DFT results

Task: estimate the r2SCAN result for Ag₂Au₃La₄ (C2/m).
Answer: mean La Bader volume 23.8 Å3, mean Ag Bader volume 26.2 Å3 and mean Au Bader volume 29.7 Å3

Task: estimate the r2SCAN result for Ni5Pt6As (Immm).
Answer: mean Ni Bader volume 10.0 Å3, mean Pt Bader volume 16.5 Å3 and mean As Bader volume 13.1 Å3

Task: estimate the r²SCAN+rVV10 result for C₂₆H₂₄Cl₂FeN₈O₁₀S₂ (P1̄).
Answer: mean Cl Bader volume 5.4 Å3

Task: estimate the r2SCAN result for Cu₂HfScSn₂ (P3m1).
Answer: mean Sc Bader volume 11.8 Å3, mean Hf Bader volume 16.4 Å3, mean Cu Bader volume 16.6 Å3 and mean Sn Bader volume 25.4 Å3

Q: What does r2SCAN give for BiPd₅Pt₆ (Immm)?
A: The mean Pd Bader volume is 14.4 Å3, the mean Pt Bader volume is 16.9 Å3 and the mean Bi Bader volume is 16.4 Å3.

Task: estimate the r2SCAN result for Fe₅P₃Tm (Pnma).
Answer: mean Tm Bader volume 13.6 Å3, mean Fe Bader volume 10.9 Å3 and mean P Bader volume 16.5 Å3

Task: estimate the r2SCAN result for Ca2RuSi2 (C2/m).
Answer: mean Ca Bader volume 14.4 Å3, mean Ru Bader volume 24.0 Å3 and mean Si Bader volume 25.5 Å3

Q: What does r2SCAN give for InLa₂Ru (Cmcm)?
A: The mean La Bader volume is 25.7 Å3, the mean Ru Bader volume is 29.3 Å3 and the mean In Bader volume is 34.6 Å3.

Q: What does r2SCAN give for Zr2IrZn (Amm2)?
A: The mean Zr Bader volume is 14.7 Å3, the mean Ir Bader volume is 25.9 Å3 and the mean Zn Bader volume is 19.1 Å3.

Task: estimate the r2SCAN result for Mo6GaAl (Pm-3).
Answer: mean Mo Bader volume 16.4 Å3, mean Ga Bader volume 13.7 Å3 and mean Al Bader volume 8.5 Å3

Q: What does r²SCAN+U give for CaFeInO4 (Cmcm)?
A: The mean Ca Bader volume is 11.6 Å3, the mean Fe Bader volume is 9.7 Å3, the mean In Bader volume is 14.8 Å3 and the mean O Bader volume is 15.5 Å3.

Task: estimate the r2SCAN result for Ti2Co2RhIrSi2 (P-4m2).
Answer: mean Ti Bader volume 8.7 Å3, mean Co Bader volume 11.7 Å3, mean Rh Bader volume 17.5 Å3, mean Ir Bader volume 20.0 Å3 and mean Si Bader volume 12.6 Å3

Q: What does r2SCAN give for B₂CeNi₅ (Immm)?
A: The mean Ce Bader volume is 17.2 Å3, the mean Ni Bader volume is 11.1 Å3 and the mean B Bader volume is 8.4 Å3.

Q: What does r2SCAN give for C₃N₆Yb₂ (R3̄c)?
A: The mean Yb Bader volume is 13.3 Å3, the mean C Bader volume is 7.0 Å3 and the mean N Bader volume is 19.2 Å3.

Task: estimate the r²SCAN+rVV10 result for Cl₆Fr₂RbTl (Fm3̄m).
Answer: mean Fr Bader volume 47.7 Å3, mean Rb Bader volume 24.9 Å3, mean Tl Bader volume 17.0 Å3 and mean Cl Bader volume 35.7 Å3

Task: estimate the r2SCAN result for In₉Sr₅ (R3̄m).
Answer: mean Sr Bader volume 22.6 Å3 and mean In Bader volume 34.5 Å3

Task: estimate the r²SCAN+rVV10 result for La6FeBi2 (P-62m).
Answer: mean La Bader volume 28.9 Å3, mean Fe Bader volume 29.6 Å3 and mean Bi Bader volume 42.5 Å3

Q: What does r²SCAN+U give for Br₆CeInSr (P3̄1c)?
A: The mean Sr Bader volume is 19.9 Å3, the mean Ce Bader volume is 21.2 Å3, the mean In Bader volume is 33.9 Å3 and the mean Br Bader volume is 45.2 Å3.

Task: estimate the r²SCAN+rVV10 result for AgNbS₃ (P1̄).
Answer: mean Ag Bader volume 18.7 Å3, mean Nb Bader volume 11.8 Å3 and mean S Bader volume 21.6 Å3

Task: estimate the r²SCAN+rVV10 result for AlCsHg₂Se₄ (I222).
Answer: mean Cs Bader volume 36.9 Å3, mean Hg Bader volume 27.9 Å3, mean Al Bader volume 6.3 Å3 and mean Se Bader volume 37.0 Å3

Task: estimate the r2SCAN result for AuGe (Fddd).
Answer: mean Au Bader volume 21.9 Å3 and mean Ge Bader volume 16.1 Å3

Q: What does r²SCAN+U give for Cl₇K₃Np (Cm)?
A: The mean K Bader volume is 21.6 Å3, the mean Np Bader volume is 18.5 Å3 and the mean Cl Bader volume is 33.8 Å3.

Q: What does r²SCAN+U give for CeNbO₆Ra₂ (C2/m)?
A: The mean Ra Bader volume is 26.6 Å3, the mean Ce Bader volume is 16.9 Å3, the mean Nb Bader volume is 8.9 Å3 and the mean O Bader volume is 14.4 Å3.

Task: estimate the r2SCAN result for La₂Ni₉Si (Cmmm).
Answer: mean La Bader volume 19.0 Å3, mean Ni Bader volume 12.9 Å3 and mean Si Bader volume 14.1 Å3

Q: What does r2SCAN give for α-Li₇N₄V?
A: The mean Li Bader volume is 3.0 Å3, the mean V Bader volume is 8.0 Å3 and the mean N Bader volume is 19.9 Å3.

Task: estimate the r²SCAN+U result for Ce₃O₁₂SrTi₄ (Pm).
Answer: mean Sr Bader volume 15.5 Å3, mean Ce Bader volume 17.0 Å3, mean Ti Bader volume 7.4 Å3 and mean O Bader volume 12.5 Å3

Task: estimate the r2SCAN result for AlLa₂Mg₁₆ (R3m).
Answer: mean La Bader volume 30.5 Å3, mean Mg Bader volume 14.5 Å3 and mean Al Bader volume 44.2 Å3

Task: estimate the r2SCAN result for Cr₃Ir₅ (I4/mmm).
Answer: mean Cr Bader volume 9.3 Å3 and mean Ir Bader volume 16.4 Å3

Task: estimate the r2SCAN result for Pt₂Zn (P2/m).
Answer: mean Pt Bader volume 16.9 Å3 and mean Zn Bader volume 10.0 Å3

Task: estimate the r2SCAN result for SrCa2Cu (Cmcm).
Answer: mean Sr Bader volume 28.8 Å3, mean Ca Bader volume 29.5 Å3 and mean Cu Bader volume 54.1 Å3

Q: What does r2SCAN give for CoIrY₂ (Fm3̄m)?
A: The mean Y Bader volume is 14.6 Å3, the mean Co Bader volume is 19.9 Å3 and the mean Ir Bader volume is 29.9 Å3.

Q: What does r2SCAN give for Ba₆Cu₃O₁₁Y (Cm)?
A: The mean Ba Bader volume is 24.1 Å3, the mean Y Bader volume is 11.5 Å3, the mean Cu Bader volume is 13.4 Å3 and the mean O Bader volume is 14.4 Å3.